Computed values

## gas-phase reaction BiEt3 + NH3 → BiEt2(NH2) + C2H6
ωB97M-V//PBE0-D3(BJ) results
remark: not checked against measurements
ΔH_298K for the reaction: -8.9 kJ mol⁻¹
reaction free energy at 298 K and 1 bar: -13 kJ mol⁻¹
reaction free energy at 500 K and 1 bar: -17 kJ mol⁻¹
reaction free energy at 700 K and 1 bar: -21 kJ mol⁻¹

## the gas-phase dissociation CMe⁻ → C + CH3⁻
ωB97M-V//ωB97X-D3(BJ) results
remark: not checked against measurements
E_diss at 0 K: 4.20 eV

## Σ21 [-111] symmetric tilt grain boundary with a (541) boundary plane in fcc silver
r2SCAN results
remark: not checked against measurements
bulk work of separation W_sep for the same planes as the GB: 2.18 J m⁻²

## single Na atom adsorbed on a suspended 2H-WS2 monolayer
rev-vdW-DF2 results
remark: a shallow level, mostly set by the cell's size; depends on the cell's size; such values missed their lab check
(+/0) donor level above the valence band: 1.44 eV
(+/0) donor level below the conduction band: 0.42 eV
Fermi-level position of the +1/0 charge-state transition, with the vacuum level as zero: -4.49 eV

## amorphous InGaZnO4, O atom (bonded to 2 In, 1 Ga and 1 Zn; to 1 In, 1 Ga and 1 Zn without the defect; 3.61 Å from the defect) at interstitial H (charge +1; as a hydroxyl; nearest metals Zn at 2.5 Å, Zn at 2.5 Å, In at 2.6 Å, In at 2.8 Å and In at 3.1 Å)
LAK on r2SCAN geometries results
remark: such values missed their lab check; a learned potential made the glass; includes a lasting rearrangement of the glass
¹⁷O quadrupolar coupling constant C_Q: 2.57 MHz

## Rh(CH2CHCH2)2(CH2CHCH)* on the Si-terminated RhSi(011) surface (MnP structure type, axes b < a < c)
rev-vdW-DF2 results
shortest adsorbate-to-substrate Rh–Si bond distance: 2.56 Å
shortest Rh_ads–Rh_surf distance: 2.74 Å
shortest adsorbate-to-substrate C–Si bond distance: 1.91 Å
shortest adsorbate-to-substrate C–Rh bond distance: 2.08 Å
length of the longest Rh-C bond within the adsorbed species: 2.42 Å
maximum C-C bond length within the adsorbate: 1.53 Å

## D022 HfGa3 in I4/mmm, r2SCAN structure
HSE06 + Boltzmann transport with a constant mean free path results
remark: not checked against measurements
three-axis-averaged transverse orbital Δρ/ρ(0) at Bℓ = 100 T nm (ℓ the mean free path): 0.60 %
three-axis-averaged transverse orbital Δρ/ρ(0) at Bℓ = 1000 T nm (ℓ the mean free path): 25 %
longitudinal orbital magnetoresistance Δρ/ρ at Bℓ = 100 T nm, averaged over three axes: 0.27 %
longitudinal orbital magnetoresistance Δρ/ρ at Bℓ = 1000 T nm, averaged over three axes: 9.7 %

## HfO2 in P21/c, no. 14, shear along [100] on (011) with the remaining stresses relaxed, baddeleyite cell with a < b < c and β = 100°
r2SCAN results
remark: past the peak, where the crystal may have given way
ε_⊥ (normal to the slip plane) at shear strain γ = 12.2%: 1.4 %

## Rh(cod)Cp adsorbed on Rh(111) precovered with 5.7 NH per nm², 1.57 nm² cell, cod: 1,5-cyclooctadiene
rev-vdW-DF2 results
remark: this method missed its lab check on clean surfaces
formation energy (against Rh(cod)Cp(g)): -1.05 eV

## amorphous In-Ga-Zn oxide (In:Ga:Zn = 5:1:6), In atom (with a share of the trapped electrons; neighbours O at 2.15, 2.21, 2.24 and 2.26 Å; nearest metal Zn at 2.72 Å; 4.64 Å from the defect) at an O vacancy holding one H (charge -1; as H on metal; the missing O was bonded to 1 In, 1 Ga and 2 Zn; nearest metals Zn at 1.9 Å, Ga at 1.9 Å, In at 2.2 Å, Zn at 2.3 Å and Zn at 3.4 Å)
LAK ΔSCF on r2SCAN geometries results
remark: not checked against measurements; a learned potential made the glass; it may ionize in a larger cell; metals trap two of the electrons, and in HSE06 such forms are almost never as stable as charge +1; without the cell's charged background, about 0.2 eV higher per unit of positive charge
In 3d core-level binding energy shift relative to the In average in the defect-free film: -0.63 eV

## Si(100)-(2×1), with one OH and one H on each dimer, and every OH on the same side of the row, C atom (in CH4O2S, which has no bond to the surface; bonded to 3 H and S) of reacted MeSO3H (split into CH4O2S (with no bond to the surface) and O (on Si)), coverage 0.85 per nm²
HSE06 ΔSCF on r2SCAN+rVV10 geometries results
remark: its lab check passed, but had no case like this; other products may be lower
C 1s core ionization energy (relative to the vacuum level of the surface with no adsorbate, calibrated using one experimental peak): 289.70 eV

## a-SiCN:H with 39 at.% H (modeled as Si36N22C28H54), reaction Si-CH3 + H2 → Si-H + CH4 of one molecule with one Si-CH3 bond, attack on Si bonded to 3 N and 1 C, cleaving one 1.86 Å bond to C that carries 3 H and 1 Si, at 109°, 112° and 113° to that bond, site chosen for low TS energy
r2SCAN+rVV10 results
remark: this method missed its lab check on reaction energies; the glass is a bond-switching model
reaction energy (relative to the gas-phase molecule and pristine glass, by-product in the gas phase, negative if exothermic): -0.08 eV

## amorphous Si3N4 with 4.3 NH2 and 4.3 NH per 100 Å² of surface, reaction N-H* + HfCl4 → N-HfCl3* + HCl at a full inhibitor layer of 1,2,4-triazole (bound by triazole + NH2* → C2H2N3* + NH3; 3.4 per nm²), slab cell with a surface area of 1.16 nm²
rev-vdW-DF2//r2SCAN+rVV10 results
remark: not checked against measurements; its edge-sharing tetrahedra may be unusually reactive; one patch of a glass that a learned potential made; the slab has a lower form
ΔE_TS (vs. separated reactants): 0.61 eV
E_TS − E_IS, with the adsorbed state as initial state (IS): 1.96 eV
ΔE‡ shift of the TS level by the inhibitor (inhibited − uninhibited, best site on each): 1.68 eV
energy of the adsorbed products relative to the separated reactants: 0.09 eV
energy of the separated products relative to the separated reactants: 0.42 eV

## SiBr2CH3 adsorbed on the (131) surface of C54-phase TiSi2 with mixed Si/Ti termination (lattice parameters a < b < c)
optB88-vdW//rev-vdW-DF2 results
remark: the same calculation in rev-vdW-DF2 missed its lab check; some starts fell apart, so it may be short-lived
E_f (vs. CH4(g), SiH4(g), HBr(g), H2(g)): -3.72 eV

## the aqueous equilibrium C3H4O4 ⇌ C3H3O4⁻ + H⁺, ligand, in any protonation state: malonate
ωB97M-V/SMD//B3LYP-D4 with 12 explicit outer waters results
remark: the method's mean absolute error on like measurements is 1.1 log units; a structure keeps a stray imaginary mode
acid dissociation constant (pKa) at 25 °C: 2.0
standard Gibbs free energy of reaction at 25 °C: 11.5 kJ mol⁻¹

## α-AlF3(01-12), 5c site, reaction Al* + 3 F* + NH3(g) → Al vacancy + AlF2(NH2)(g) + HF(g) at a top Al atom (originally bonded to 5 F), A = 1.92 nm² per surface cell
r2SCAN+rVV10 results
remark: this method missed its lab check on which materials etch
energy change of the overall reaction per etched atom: 6.56 eV

## gaseous Ru(NH2)3⁻, singlet, anion of: triamidoruthenium
ωB97X-D3(BJ) results
ruthenium–nitrogen distance (centre to ligand): 1.884 Å
nitrogen–ruthenium–nitrogen angle: 120 degrees

## Hf0.5Zr0.5O2 in the polar orthorhombic Pca2_1 structure with La replacing 6.25% and Al replacing 6.25% of the cations, charge-balanced by vacancies on 3.12% of the O sites, stress-free, one SQS (Hf14Zr14La2Al2O62), homogeneous switching, polar layers become spacers and spacers become polar
r2SCAN+rVV10 results
remark: the polar phase is strongly distorted; includes an atom's hop to another site
mean anion–cation relative displacement: 0.453 Å
average effective charge carried by an anion during switching: -1.97 e

## aqueous-phase ligand exchange equilibrium [Co(NH3)4(H2O)2]³⁺ + NH3 ⇄ [Co(NH3)5(H2O)]³⁺ + H2O
ωB97M-V/SMD//B3LYP-D4 with no outer waters results
remark: this method missed its lab check; the method's mean absolute error on like measurements is 8.1 log units
base-10 logarithm of the binding constant K at 25 °C: 8.6
standard Gibbs free energy of reaction at 25 °C: -49.3 kJ mol⁻¹

## O-terminated TiN(111) (1 ML of O on the sites of the next N layer, with H on one third of the O atoms), Mo atom (bonded to 6 F, and to Ti of the surface) of intact adsorbed MoF6, areal coverage of 1.08 per square nanometer
RPBE ΔSCF on r2SCAN+rVV10 geometries results
remark: its lab check passed, but had no case like this; an idealized termination; may be in another magnetic state; its calibration, in a metal, may not carry over; a bond of the surface opens; less sure for a transition metal in a compound
Mo 3d5/2 core-level binding energy relative to E_F (calibrated against one experimental peak): 229.51 eV

## gas-phase electron-impact dissociative ionization e + BH3(CO) → BH3⁺ + CO + 2e
PBE0-D3(BJ)//ωB97X-D3(BJ) results
remark: not checked against measurements
thermodynamic threshold energy at 0 K: 13.17 eV

## clean Mo(110), reaction MoO2(acac)2 → C10H13MoO6* + H* (by C-H scission; MoO2(acac)2 = bis(acetylacetonato)dioxomolybdenum) at a full inhibitor layer of butanethiol (bound by BuSH → C4H9S* + ½ H2; 5.9 per nm²), slab cell with a surface area of 1.54 nm²
optB88-vdW//r2SCAN+rVV10 results
remark: not checked against measurements; from a constrained structure, not a true saddle; the inhibitors move aside, over an unknown barrier
ΔE_TS (vs. separated reactants): 4.32 eV
E_TS − E_IS, with the adsorbed state as initial state (IS): 5.27 eV
ΔE‡ shift of the TS level by the inhibitor (inhibited − uninhibited, best site on each): 10.06 eV

## gaseous ZnEt(SiMe3)⁺, doublet, cation of: ethyl(trimethylsilyl)zinc
ωB97X-D3(BJ) results
ZPE: 4.778 eV

## WSi2 in I4/mmm, no. 139, C11b crystal, compressed along [100], cell otherwise free to relax
r2SCAN results
strain perpendicular to both the compression axis and [010] at 0.8% axial shortening: 0.1 %
strain perpendicular to both the compression axis and [010] at 2% axial shortening: 0.3 %
strain perpendicular to both the compression axis and [010] at 4% axial shortening: 0.6 %
strain perpendicular to both the compression axis and [010] at 6% axial shortening: 0.9 %
strain perpendicular to both the compression axis and [010] at 8% axial shortening: 1.3 %
strain perpendicular to both the compression axis and [010] at 10% axial shortening: 1.8 %

## the product complex of the gas-phase protolysis Cu(iPr-amd) + HCOOH → Cu(HCOO) + HiPr-amd, singlet; HiPr-amd: N,N'-diisopropylacetamidine, iPr-amd: N,N'-diisopropylacetamidinate
ωB97M-V//ωB97X-D3(BJ) results
remark: not checked against measurements
H(298 K) − ΣH(free reactants, 298 K): -235.5 kJ mol⁻¹

## clean Cu(111), C atom (in C5O5W; bonded to O and W, and to Cu of the surface; one of 2 alike) of reacted W(CO)6 (split into C5O5W (on Cu) and CO (on Cu)), areal coverage of 1.14 per square nanometer
PBEsol ΔSCF on r2SCAN+rVV10 geometries results
remark: its lab check passed, but had no case like this; other products may be lower
C 1s core-level binding energy relative to E_F (calibrated against one experimental peak): 286.03 eV

## a-SiCN:H with 21 at.% H (modeled as Si46N32C26H28), reaction Si-N + H2O → Si-OH + H-N of one molecule with one Si-N bond, one representative scissile bond of 1.81 Å making angles of 113° and 121° at N, first shells: 3 N and 1 C around the attacked Si, 3 Si around the leaving N
rev-vdW-DF2 on r2SCAN+rVV10 geometries results
remark: not checked against measurements; the glass is a bond-switching model; other bonds change too; this glass's gap and easiest reactions may be those of defects
initial-state energy (molecule next to the bond) referenced to the free gas and the bare glass: -0.24 eV

## bixbyite In2O3 in Ia-3, Ca on In's site, C2-symmetric In site, charge -1, no free-carrier scattering, 1e20 defects/cm³
PBEsol (partly with r2SCAN force constants) + T-matrix and Boltzmann transport results
remark: the same calculation in r2SCAN missed its lab check on dopants that give free carriers
κ_lat at 300 K with the defects modeled as pure mass disorder: 12.4 W/m-K

## the gas-phase reaction InBr3 + H2S → InBr2(SH) + HBr
ωB97M(2)//PBE0-D3(BJ) results
remark: not checked against measurements; the saddle lies below the separated products; the barrier from the reactants' complex may be much higher
ΔH‡ (298 K), one step, relative to separated reactants: 19.8 kJ mol⁻¹

## gaseous Mo(NtBu)Cl, name: (tert-butylimido)chloromolybdenum
binary-encounter-Bethe (BEB) theory on Hartree-Fock orbitals with an ωB97M-V threshold results
remark: not checked against measurements; Hartree-Fock's electronic state may differ from DFT's
σ_ion (total, electron impact, 8 eV): 0.0266 Å²
σ_ion (total, electron impact, 10 eV): 0.285 Å²
σ_ion (total, electron impact, 12 eV): 0.826 Å²
σ_ion (total, electron impact, 15 eV): 2.79 Å²
σ_ion (total, electron impact, 20 eV): 7.17 Å²
σ_ion (total, electron impact, 30 eV): 13.4 Å²

## tetragonal (P42/nmc) HfO2 with Ca on 3.12% of the cation sites and Nb on 6.25% of the cation sites, stress-free, one quasi-random Hf29Nb2CaO64 cell
r2SCAN+rVV10 results
remark: the tetragonal cell is distorted, and is tetragonal only on average
average volume per cation: 33.11 Å³

## borosilicate glass B-O scission by NH3 (aqueous, cluster model B(OH)2-OSi(OH)3), 3 additional explicit water molecules, 1 M etchant, associative pathway, not the lowest path found
r2SCAN-D4/SMD//B3LYP-D4 results
remark: this method missed its lab check
Gibbs free energy of activation ΔG‡ at 25 °C for the greatest climb from the reactants or any previously reached minimum: 91.6 kJ mol⁻¹